Relaxed structures from a DFT study of a neutral S atom on Si's site in clean Si(001)-2×1, with its top layer of Sb

They can include metastable forms and reference structures, such as a clean host or a free molecule. Learned potentials proposed many of the starting structures, and made any amorphous part.

A slab (H32SSb16Si207), relaxed in r2SCAN+rVV10 with the first 64 atoms held:
256
Lattice="15.3748 0 0 0 15.3748 0 0 0 32.5" pbc="T T F"
H 1.133 1.922 6
H 2.711 1.922 6
H 4.977 1.922 6
H 6.554 1.922 6
H 8.82 1.922 6
H 10.398 1.922 6
H 12.664 1.922 6
H 14.242 1.922 6
H 1.133 5.766 6
H 2.711 5.766 6
H 4.977 5.766 6
H 6.554 5.766 6
H 8.82 5.766 6
H 10.398 5.766 6
H 12.664 5.766 6
H 14.242 5.766 6
H 1.133 9.609 6
H 2.711 9.609 6
H 4.977 9.609 6
H 6.554 9.609 6
H 8.82 9.609 6
H 10.398 9.609 6
H 12.664 9.609 6
H 14.242 9.609 6
H 1.133 13.453 6
H 2.711 13.453 6
H 4.977 13.453 6
H 6.554 13.453 6
H 8.82 13.453 6
H 10.398 13.453 6
H 12.664 13.453 6
H 14.242 13.453 6
Si 0 1.922 6.968
Si 3.844 1.922 6.968
Si 7.687 1.922 6.968
Si 11.531 1.922 6.968
Si 0 5.766 6.968
Si 3.844 5.766 6.968
Si 7.687 5.766 6.968
Si 11.531 5.766 6.968
Si 0 9.609 6.968
Si 3.844 9.609 6.968
Si 7.687 9.609 6.968
Si 11.531 9.609 6.968
Si 0 13.453 6.968
Si 3.844 13.453 6.968
Si 7.687 13.453 6.968
Si 11.531 13.453 6.968
Si 0 0 8.327
Si 3.844 0 8.327
Si 7.687 0 8.327
Si 11.531 0 8.327
Si 0 3.844 8.327
Si 3.844 3.844 8.327
Si 7.687 3.844 8.327
Si 11.531 3.844 8.327
Si 0 7.687 8.327
Si 3.844 7.687 8.327
Si 7.687 7.687 8.327
Si 11.531 7.687 8.327
Si 0 11.531 8.327
Si 3.844 11.531 8.327
Si 7.687 11.531 8.327
Si 11.531 11.531 8.327
Si 1.921 0 9.681
Si 5.766 0.001 9.686
Si 9.61 0 9.681
Si 13.453 0.005 9.686
Si 1.922 3.842 9.681
Si 5.766 3.842 9.687
Si 9.61 3.842 9.681
Si 13.453 3.843 9.687
Si 1.922 7.686 9.682
Si 5.766 7.686 9.687
Si 9.61 7.686 9.682
Si 13.453 7.686 9.688
Si 1.921 11.531 9.682
Si 5.766 11.531 9.687
Si 9.61 11.531 9.682
Si 13.453 11.532 9.688
Si 1.921 1.921 11.039
Si 5.766 1.922 11.049
Si 9.611 1.921 11.039
Si 1.921 5.763 11.038
Si 5.766 5.763 11.047
Si 9.61 5.763 11.038
Si 13.453 5.763 11.049
Si 1.921 9.608 11.037
Si 5.766 9.608 11.046
Si 9.611 9.608 11.037
Si 13.453 9.608 11.049
Si 1.919 13.454 11.037
Si 5.765 13.455 11.046
Si 9.611 13.454 11.037
Si 13.452 13.459 11.043
Si 13.453 1.925 11.052
Si 0.007 1.924 12.407
Si 3.837 1.921 12.402
Si 7.695 1.921 12.402
Si 11.524 1.924 12.407
Si 0.006 5.761 12.403
Si 3.837 5.761 12.4
Si 7.694 5.761 12.4
Si 11.525 5.761 12.403
Si 0.006 9.606 12.403
Si 3.837 9.608 12.399
Si 7.694 9.608 12.399
Si 11.525 9.606 12.403
Si 0.001 13.458 12.399
Si 3.836 13.457 12.398
Si 7.694 13.457 12.397
Si 11.529 13.458 12.399
Si 0.01 0.001 13.765
Si 3.834 0.001 13.763
Si 7.697 0 13.763
Si 11.521 0.002 13.765
Si 0.013 3.844 13.77
Si 3.833 3.841 13.763
Si 7.699 3.841 13.763
Si 11.519 3.845 13.77
Si 0.009 7.681 13.762
Si 3.833 7.684 13.756
Si 7.698 7.684 13.755
Si 11.522 7.681 13.763
Si 0.001 11.534 13.753
Si 3.831 11.534 13.751
Si 7.7 11.534 13.751
Si 11.53 11.534 13.754
Si 1.924 0.005 15.144
Si 5.766 0.003 15.102
Si 9.608 0.005 15.144
Si 5.766 3.834 15.098
Si 13.453 3.836 15.106
Si 1.924 7.681 15.139
Si 5.765 7.682 15.09
Si 9.607 7.68 15.139
Si 13.453 7.676 15.104
Si 1.914 11.543 15.121
Si 5.765 11.542 15.083
Si 9.616 11.543 15.122
Si 13.453 11.519 15.105
Si 13.453 15.37 15.104
Si 1.928 3.844 15.153
Si 9.603 3.844 15.153
Si 5.766 5.757 16.441
Si 5.765 9.617 16.418
Si 5.766 13.454 16.449
Si 1.929 1.922 16.522
Si 5.766 1.921 16.461
Si 9.603 1.922 16.522
Si 13.453 1.914 16.458
Si 1.931 5.769 16.527
Si 9.601 5.769 16.527
Si 13.453 5.756 16.459
Si 1.903 9.618 16.477
Si 9.626 9.617 16.478
Si 13.452 9.592 16.46
Si 13.453 13.443 16.451
Si 1.921 13.454 16.503
Si 9.61 13.454 16.503
Si 11.56 1.909 17.846
Si 15.346 1.909 17.845
Si 11.558 5.748 17.847
Si 15.348 5.748 17.847
Si 11.554 9.59 17.842
Si 15.351 9.59 17.842
Si 3.86 9.651 17.78
Si 7.669 9.65 17.782
Si 11.559 13.438 17.835
Si 15.347 13.438 17.836
Si 3.873 13.467 17.835
Si 7.659 13.467 17.835
Si 3.882 1.932 17.858
Si 7.65 1.932 17.858
Si 3.899 5.753 17.854
Si 7.633 5.753 17.854
Si 3.849 7.743 19.098
Si 7.681 7.741 19.101
Si 3.893 0.004 19.21
Si 7.639 0.004 19.209
Si 3.911 3.844 19.24
Si 7.621 3.844 19.24
Si 11.568 3.827 19.209
Si 15.338 3.827 19.209
Si 11.548 7.664 19.205
Si 15.357 7.665 19.205
Si 3.879 11.537 19.177
Si 7.652 11.537 19.178
Si 11.575 11.514 19.194
Si 15.332 11.513 19.194
Si 11.57 15.355 19.197
Si 15.336 15.355 19.197
S 5.765 7.787 20.444
Si 1.928 3.822 20.484
Si 9.604 3.822 20.484
Si 1.961 7.647 20.494
Si 9.571 7.646 20.495
Si 1.922 11.508 20.46
Si 9.609 11.509 20.46
Si 1.924 15.359 20.473
Si 9.608 15.359 20.472
Si 13.453 3.819 20.645
Si 13.453 7.669 20.636
Si 5.765 11.509 20.604
Si 13.453 11.506 20.64
Si 13.453 15.338 20.634
Si 5.766 3.831 20.728
Si 5.766 15.36 20.664
Si 1.923 1.897 21.812
Si 9.61 1.898 21.812
Si 1.956 5.723 21.836
Si 9.577 5.722 21.838
Si 1.921 9.581 21.783
Si 9.613 9.581 21.783
Si 1.923 13.428 21.786
Si 9.608 13.428 21.786
Si 13.454 1.879 22.019
Si 13.453 5.749 22.028
Si 5.767 9.6 21.983
Si 13.454 9.586 22.038
Si 5.766 13.417 22.016
Si 13.453 13.418 22.041
Si 5.767 1.9 22.086
Si 5.768 5.539 22.321
Si 3.745 9.506 23.211
Si 7.788 9.504 23.211
Si 3.739 13.415 23.235
Si 7.792 13.415 23.235
Si 0.095 1.88 23.251
Si 3.715 1.902 23.3
Si 7.819 1.901 23.299
Si 11.438 1.88 23.25
Si 0.105 5.73 23.255
Si 11.428 5.728 23.257
Si 0.119 9.569 23.255
Si 11.414 9.57 23.255
Si 0.121 13.414 23.256
Si 11.411 13.413 23.255
Si 3.717 5.657 23.371
Si 7.817 5.656 23.372
Sb 0.317 3.792 24.947
Sb 11.217 3.79 24.949
Sb 0.438 7.649 24.943
Sb 11.097 7.65 24.943
Sb 0.511 11.489 24.931
Sb 3.468 11.462 24.885
Sb 8.063 11.461 24.885
Sb 11.02 11.49 24.931
Sb 0.446 15.336 24.938
Sb 3.392 15.315 24.942
Sb 8.143 15.315 24.942
Sb 11.089 15.335 24.937
Sb 3.26 3.759 25.043
Sb 8.273 3.757 25.044
Sb 3.384 7.649 24.966
Sb 8.151 7.648 24.967

A slab (H32SSb16Si207), relaxed in r2SCAN+rVV10 with the first 64 atoms held:
256
Lattice="15.3748 0 0 0 15.3748 0 0 0 32.5" pbc="T T F"
H 1.133 1.922 6
H 2.711 1.922 6
H 4.977 1.922 6
H 6.554 1.922 6
H 8.82 1.922 6
H 10.398 1.922 6
H 12.664 1.922 6
H 14.242 1.922 6
H 1.133 5.766 6
H 2.711 5.766 6
H 4.977 5.766 6
H 6.554 5.766 6
H 8.82 5.766 6
H 10.398 5.766 6
H 12.664 5.766 6
H 14.242 5.766 6
H 1.133 9.609 6
H 2.711 9.609 6
H 4.977 9.609 6
H 6.554 9.609 6
H 8.82 9.609 6
H 10.398 9.609 6
H 12.664 9.609 6
H 14.242 9.609 6
H 1.133 13.453 6
H 2.711 13.453 6
H 4.977 13.453 6
H 6.554 13.453 6
H 8.82 13.453 6
H 10.398 13.453 6
H 12.664 13.453 6
H 14.242 13.453 6
Si 0 1.922 6.968
Si 3.844 1.922 6.968
Si 7.687 1.922 6.968
Si 11.531 1.922 6.968
Si 0 5.766 6.968
Si 3.844 5.766 6.968
Si 7.687 5.766 6.968
Si 11.531 5.766 6.968
Si 0 9.609 6.968
Si 3.844 9.609 6.968
Si 7.687 9.609 6.968
Si 11.531 9.609 6.968
Si 0 13.453 6.968
Si 3.844 13.453 6.968
Si 7.687 13.453 6.968
Si 11.531 13.453 6.968
Si 0 0 8.327
Si 3.844 0 8.327
Si 7.687 0 8.327
Si 11.531 0 8.327
Si 0 3.844 8.327
Si 3.844 3.844 8.327
Si 7.687 3.844 8.327
Si 11.531 3.844 8.327
Si 0 7.687 8.327
Si 3.844 7.687 8.327
Si 7.687 7.687 8.327
Si 11.531 7.687 8.327
Si 0 11.531 8.327
Si 3.844 11.531 8.327
Si 7.687 11.531 8.327
Si 11.531 11.531 8.327
Si 1.922 0 9.679
Si 5.766 0 9.687
Si 9.609 0 9.681
Si 13.453 0 9.687
Si 1.922 3.844 9.682
Si 5.766 3.844 9.687
Si 9.609 3.843 9.681
Si 13.453 3.844 9.687
Si 1.922 7.687 9.681
Si 5.766 7.687 9.687
Si 9.609 7.687 9.681
Si 13.453 7.688 9.687
Si 1.922 11.531 9.681
Si 5.766 11.531 9.687
Si 9.609 11.531 9.681
Si 13.453 11.531 9.687
Si 1.923 1.921 11.035
Si 5.766 1.922 11.048
Si 9.61 1.922 11.037
Si 13.453 1.922 11.048
Si 1.922 5.766 11.038
Si 5.766 5.766 11.049
Si 9.609 5.765 11.037
Si 13.452 5.766 11.049
Si 1.922 9.609 11.038
Si 5.767 9.609 11.049
Si 9.609 9.61 11.037
Si 13.452 9.609 11.049
Si 1.921 13.454 11.035
Si 5.766 13.453 11.048
Si 9.609 13.453 11.037
Si 13.452 13.453 11.048
Si 0.008 1.922 12.399
Si 3.837 1.922 12.4
Si 7.694 1.923 12.402
Si 11.525 1.923 12.402
Si 0.005 5.767 12.402
Si 3.838 5.766 12.402
Si 7.696 5.766 12.402
Si 11.523 5.766 12.403
Si 0.006 9.608 12.402
Si 3.838 9.608 12.402
Si 7.695 9.609 12.402
Si 11.523 9.609 12.402
Si 0.007 13.453 12.4
Si 3.836 13.452 12.399
Si 7.694 13.452 12.402
Si 11.524 13.452 12.402
Si 0.01 0 13.757
Si 3.834 0 13.757
Si 7.697 0 13.759
Si 11.521 0 13.759
Si 0.011 3.843 13.757
Si 3.835 3.844 13.759
Si 7.699 3.845 13.761
Si 11.521 3.845 13.76
Si 0.007 7.687 13.763
Si 3.836 7.688 13.763
Si 7.7 7.687 13.762
Si 11.518 7.687 13.762
Si 0.009 11.531 13.759
Si 3.834 11.531 13.758
Si 7.697 11.53 13.761
Si 11.52 11.53 13.761
Si 1.922 0 15.136
Si 5.765 0 15.096
Si 9.609 0 15.137
Si 13.453 0 15.096
Si 1.922 3.845 15.137
Si 5.767 3.846 15.097
Si 9.61 3.848 15.142
Si 13.454 3.844 15.095
Si 1.922 7.688 15.141
Si 5.769 7.688 15.101
Si 9.609 7.687 15.147
Si 13.449 7.687 15.101
Si 1.921 11.53 15.137
Si 5.765 11.53 15.097
Si 9.608 11.527 15.142
Si 13.452 11.529 15.097
Si 5.764 1.923 16.444
Si 13.455 1.922 16.443
Si 5.763 13.453 16.443
Si 13.454 13.452 16.443
Si 1.921 1.923 16.503
Si 9.609 1.924 16.504
Si 1.923 5.764 16.507
Si 5.771 5.772 16.453
Si 9.611 5.765 16.518
Si 13.45 5.769 16.451
Si 1.921 9.611 16.507
Si 5.769 9.605 16.453
Si 9.608 9.61 16.518
Si 13.447 9.604 16.453
Si 1.922 13.452 16.503
Si 9.608 13.451 16.504
Si 3.874 1.923 17.832
Si 7.655 1.921 17.83
Si 11.563 1.92 17.829
Si 15.344 1.922 17.832
Si 3.877 5.768 17.835
Si 7.659 5.767 17.846
Si 11.563 5.764 17.842
Si 15.343 5.766 17.835
Si 3.875 9.609 17.835
Si 7.657 9.61 17.845
Si 11.56 9.607 17.845
Si 15.341 9.608 17.835
Si 3.874 13.453 17.832
Si 7.654 13.455 17.83
Si 11.562 13.454 17.83
Si 15.344 13.452 17.832
Si 3.884 0 19.188
Si 7.641 0 19.187
Si 11.576 0 19.187
Si 15.333 0 19.188
Si 3.883 3.845 19.19
Si 7.637 3.842 19.187
Si 11.579 3.842 19.186
Si 15.334 3.843 19.19
Si 3.876 7.689 19.19
Si 7.49 7.689 19.157
Si 11.733 7.684 19.15
Si 15.343 7.686 19.189
Si 3.883 11.532 19.191
Si 7.638 11.533 19.186
Si 11.579 11.532 19.187
Si 15.334 11.531 19.19
Si 9.609 3.856 20.436
S 9.603 7.688 20.444
Si 9.608 11.52 20.437
Si 1.921 0 20.462
Si 9.608 0.001 20.451
Si 1.921 3.844 20.464
Si 1.922 7.688 20.459
Si 1.921 11.531 20.464
Si 5.762 0 20.63
Si 13.455 0 20.63
Si 5.76 3.844 20.635
Si 13.456 3.845 20.634
Si 5.761 11.531 20.634
Si 13.457 11.531 20.634
Si 5.716 7.689 20.656
Si 13.502 7.687 20.654
Si 1.922 1.922 21.788
Si 9.609 1.931 21.775
Si 9.609 5.745 21.794
Si 1.922 5.767 21.786
Si 1.92 9.608 21.786
Si 9.601 9.633 21.797
Si 9.608 13.445 21.777
Si 1.921 13.453 21.788
Si 5.759 1.921 22.025
Si 13.459 1.922 22.024
Si 5.741 5.767 22.029
Si 13.475 5.767 22.029
Si 5.742 9.61 22.031
Si 13.474 9.608 22.027
Si 5.758 13.454 22.025
Si 13.457 13.454 22.024
Si 7.797 1.923 23.233
Si 11.42 1.922 23.233
Si 7.786 5.804 23.217
Si 11.43 5.801 23.218
Si 7.784 9.579 23.224
Si 11.428 9.573 23.216
Si 7.797 13.455 23.234
Si 11.42 13.453 23.234
Si 0.114 1.922 23.251
Si 3.729 1.921 23.252
Si 0.124 5.761 23.258
Si 3.719 5.761 23.259
Si 0.122 9.614 23.258
Si 3.717 9.615 23.259
Si 0.113 13.454 23.251
Si 3.728 13.453 23.251
Sb 0.446 0.001 24.935
Sb 3.395 0 24.935
Sb 8.135 0.002 24.922
Sb 11.082 0.001 24.921
Sb 0.449 3.839 24.941
Sb 3.396 3.838 24.941
Sb 8.133 3.866 24.89
Sb 11.079 3.863 24.89
Sb 0.447 7.688 24.938
Sb 3.393 7.688 24.939
Sb 8.136 7.689 24.934
Sb 11.08 7.687 24.932
Sb 0.444 11.537 24.94
Sb 3.392 11.537 24.942
Sb 8.136 11.516 24.896
Sb 11.083 11.51 24.89

A slab (H32SSb16Si207), relaxed in r2SCAN+rVV10 with the first 64 atoms held:
256
Lattice="15.3748 0 0 0 15.3748 0 0 0 32.5" pbc="T T F"
H 1.133 1.922 6
H 2.711 1.922 6
H 4.977 1.922 6
H 6.554 1.922 6
H 8.82 1.922 6
H 10.398 1.922 6
H 12.664 1.922 6
H 14.242 1.922 6
H 1.133 5.766 6
H 2.711 5.766 6
H 4.977 5.766 6
H 6.554 5.766 6
H 8.82 5.766 6
H 10.398 5.766 6
H 12.664 5.766 6
H 14.242 5.766 6
H 1.133 9.609 6
H 2.711 9.609 6
H 4.977 9.609 6
H 6.554 9.609 6
H 8.82 9.609 6
H 10.398 9.609 6
H 12.664 9.609 6
H 14.242 9.609 6
H 1.133 13.453 6
H 2.711 13.453 6
H 4.977 13.453 6
H 6.554 13.453 6
H 8.82 13.453 6
H 10.398 13.453 6
H 12.664 13.453 6
H 14.242 13.453 6
Si 0 1.922 6.968
Si 3.844 1.922 6.968
Si 7.687 1.922 6.968
Si 11.531 1.922 6.968
Si 0 5.766 6.968
Si 3.844 5.766 6.968
Si 7.687 5.766 6.968
Si 11.531 5.766 6.968
Si 0 9.609 6.968
Si 3.844 9.609 6.968
Si 7.687 9.609 6.968
Si 11.531 9.609 6.968
Si 0 13.453 6.968
Si 3.844 13.453 6.968
Si 7.687 13.453 6.968
Si 11.531 13.453 6.968
Si 0 0 8.327
Si 3.844 0 8.327
Si 7.687 0 8.327
Si 11.531 0 8.327
Si 0 3.844 8.327
Si 3.844 3.844 8.327
Si 7.687 3.844 8.327
Si 11.531 3.844 8.327
Si 0 7.687 8.327
Si 3.844 7.687 8.327
Si 7.687 7.687 8.327
Si 11.531 7.687 8.327
Si 0 11.531 8.327
Si 3.844 11.531 8.327
Si 7.687 11.531 8.327
Si 11.531 11.531 8.327
Si 1.922 0.002 9.683
Si 5.765 0 9.687
Si 9.609 0 9.681
Si 1.922 3.844 9.683
Si 5.766 3.844 9.687
Si 9.609 3.843 9.681
Si 13.453 3.844 9.687
Si 1.922 7.687 9.683
Si 5.766 7.688 9.687
Si 9.609 7.688 9.681
Si 13.453 7.688 9.687
Si 1.922 11.529 9.683
Si 5.764 11.531 9.687
Si 9.609 11.531 9.681
Si 13.454 11.534 9.685
Si 13.455 15.372 9.684
Si 1.925 1.925 11.042
Si 5.764 1.922 11.047
Si 9.61 1.921 11.036
Si 13.458 1.919 11.042
Si 1.923 5.766 11.041
Si 5.766 5.766 11.048
Si 9.609 5.766 11.036
Si 13.451 5.766 11.049
Si 1.924 9.606 11.042
Si 5.763 9.61 11.047
Si 9.609 9.61 11.036
Si 13.457 9.613 11.042
Si 1.918 13.453 11.036
Si 5.762 13.453 11.047
Si 9.606 13.453 11.037
Si 13.45 13.453 11.048
Si 0.007 1.923 12.403
Si 3.841 1.927 12.409
Si 7.692 1.92 12.398
Si 11.531 1.915 12.391
Si 0.005 5.766 12.403
Si 3.841 5.766 12.406
Si 7.693 5.766 12.401
Si 11.521 5.766 12.403
Si 0.006 9.609 12.402
Si 3.841 9.605 12.409
Si 7.691 9.612 12.399
Si 11.529 9.615 12.392
Si 0.003 13.453 12.401
Si 3.833 13.453 12.399
Si 7.69 13.453 12.399
Si 11.52 13.453 12.401
Si 11.526 3.837 13.75
Si 0.004 0.001 13.76
Si 3.827 0 13.759
Si 7.691 0 13.759
Si 11.516 0 13.758
Si 0.01 3.845 13.764
Si 7.698 3.84 13.756
Si 3.843 3.854 13.776
Si 0.009 7.687 13.764
Si 3.842 7.678 13.776
Si 7.697 7.691 13.757
Si 11.523 7.694 13.752
Si 0.004 11.531 13.76
Si 3.827 11.533 13.76
Si 7.691 11.532 13.76
Si 11.516 11.531 13.758
Si 1.915 0.001 15.14
Si 9.602 -0.001 15.138
Si 13.446 0 15.098
Si 1.924 3.847 15.146
Si 5.784 3.842 15.116
Si 9.615 3.826 15.118
Si 13.449 3.844 15.099
Si 1.923 7.687 15.145
Si 5.783 7.69 15.115
Si 9.611 7.704 15.122
Si 13.447 7.688 15.099
Si 1.915 11.532 15.14
Si 5.757 11.536 15.096
Si 9.601 11.533 15.138
Si 13.446 11.531 15.098
Si 5.758 15.37 15.096
Si 5.752 1.915 16.447
Si 13.444 1.922 16.448
Si 5.703 5.766 16.447
Si 9.746 5.763 16.387
Si 13.449 5.765 16.447
Si 5.753 9.617 16.447
Si 13.444 9.61 16.448
Si 13.444 13.454 16.448
Si 1.912 1.923 16.508
Si 9.599 1.922 16.501
Si 1.924 5.768 16.513
Si 1.911 9.611 16.508
Si 9.597 9.611 16.503
Si 1.912 13.454 16.507
Si 5.755 13.454 16.45
Si 9.599 13.453 16.506
Si 3.862 1.923 17.839
Si 7.643 1.929 17.823
Si 11.55 1.925 17.833
Si 15.333 1.923 17.838
Si 11.566 5.766 17.837
Si 15.34 5.766 17.838
Si 3.862 9.611 17.839
Si 7.641 9.606 17.826
Si 11.55 9.608 17.834
Si 15.333 9.61 17.838
Si 3.863 13.454 17.837
Si 7.645 13.454 17.835
Si 11.551 13.454 17.833
Si 15.334 13.454 17.837
Si 3.861 5.768 17.869
S 7.615 5.768 17.86
Si 3.872 0.001 19.197
Si 7.629 0.01 19.193
Si 11.561 0.002 19.191
Si 15.319 0.002 19.196
Si 3.861 3.841 19.206
Si 11.562 3.848 19.193
Si 15.316 3.845 19.196
Si 3.86 7.695 19.208
Si 11.561 7.685 19.193
Si 15.314 7.688 19.196
Si 3.871 11.533 19.197
Si 7.628 11.523 19.193
Si 11.561 11.531 19.191
Si 15.319 11.531 19.195
Si 7.601 3.775 19.255
Si 7.598 7.765 19.261
Si 1.907 0.002 20.469
Si 9.594 0.005 20.457
Si 1.897 3.843 20.475
Si 9.594 3.864 20.452
Si 1.896 7.692 20.477
Si 9.593 7.671 20.454
Si 1.907 11.531 20.468
Si 9.593 11.527 20.457
Si 5.75 0.006 20.638
Si 13.438 0.003 20.636
Si 13.436 3.846 20.64
Si 13.436 7.688 20.64
Si 5.749 11.528 20.639
Si 13.438 11.531 20.636
Si 5.727 3.852 20.654
Si 5.725 7.687 20.658
Si 1.903 1.921 21.8
Si 9.58 1.932 21.774
Si 1.902 5.767 21.799
Si 9.593 5.767 21.795
Si 1.902 9.614 21.802
Si 9.582 9.602 21.776
Si 1.905 13.454 21.793
Si 9.589 13.454 21.781
Si 5.743 1.924 22.039
Si 13.435 1.923 22.031
Si 13.434 5.767 22.033
Si 5.742 9.613 22.042
Si 13.435 9.611 22.032
Si 5.745 13.455 22.03
Si 13.435 13.454 22.026
Si 5.737 5.768 22.05
Si 7.781 1.93 23.248
Si 11.394 1.929 23.24
Si 7.782 9.606 23.248
Si 11.395 9.606 23.242
Si 7.781 13.454 23.244
Si 11.399 13.454 23.241
Si 0.09 1.922 23.257
Si 3.709 1.92 23.267
Si 0.091 5.768 23.258
Si 3.704 5.767 23.27
Si 7.781 5.768 23.255
Si 11.402 5.767 23.255
Si 0.09 9.614 23.259
Si 3.708 9.615 23.269
Si 0.091 13.455 23.251
Si 3.711 13.454 23.257
Sb 8.115 0.003 24.925
Sb 11.064 0.004 24.921
Sb 0.422 3.844 24.941
Sb 3.368 3.842 24.95
Sb 8.117 3.846 24.938
Sb 11.066 3.842 24.935
Sb 0.421 7.691 24.941
Sb 8.118 7.689 24.938
Sb 11.067 7.691 24.935
Sb 0.416 11.539 24.941
Sb 3.364 11.538 24.949
Sb 8.118 11.532 24.926
Sb 11.067 11.531 24.923
Sb 0.418 15.372 24.938
Sb 3.368 15.371 24.946
Sb 3.367 7.693 24.951
